DFT-r2SCAN predicts that CuTaS3 (Pnma, #62) (spin-paired calculation) has a bulk modulus B of 49 GPa.

PBE0 predicts that MgMn(HF2)2F2 (P4/mnc, #128) has a computed VBM–CBM gap of 6.2 eV.

DFT-PBE gives ZnNi2O4 (I41/amd) a crystallographic density Dx of 5.78 g/cc, an energy above the lowest-energy combination of other phases of -6 meV per atom, a cohesive energy of 4.27 eV per atom and a total DOS at the Fermi energy of 0.43 per eV per atom.

DFT-r2SCAN gives Fe(OH)Cl (Cmc21, #36) a V/N of 13 Å³ per atom.

r2SCAN+rVV10 gives AgBr (silver bromide) (F-43m, #216) a ΔHf of -0.4 eV per atom. When AgBr (Fm-3m) is measured, the formation enthalpy is -100.37 kJ/mol (298 K).

r2SCAN+rVV10 predicts that UOCl4 (I4/m, #87) has a rigidity modulus of 13 GPa and a Young's modulus E of 33 GPa.

DFT-PBE predicts that AcTe (Pm-3m, #221) has a ΔHf of -1.4 eV per atom.

DFT-r2SCAN gives Ti2NiAl5Si2 (I4/mmm, #139) (spin-paired calculation) a rigidity modulus of 99 GPa and a Young's modulus E of 236 GPa.

DFT-r2SCAN predicts that Rb3Ag2Cu2O8 (P-1, #2) has a V/N of 17 Å³ per atom.

DFT-PBE predicts that CaB6 (Pm-3m) has a ΔHf of -0.4 eV per atom. Experimentally, it has a formation enthalpy of -28.6 kcal/mol (298 K).

r2SCAN+rVV10 gives Hf3TeSe5 (P31m, #157) a computed VBM–CBM gap of 0.6 eV.

r2SCAN+U gives Cs2FeO3 (Cmcm) (remark: the magnetic order is undecided) a maximum local magnetic moment of 3.14 μB, a saturation magnetization of 0.35 T and a magnetic energy difference ΔE = E_other − EFM (lowest-energy other order) of 0.0 meV per magnetic atom.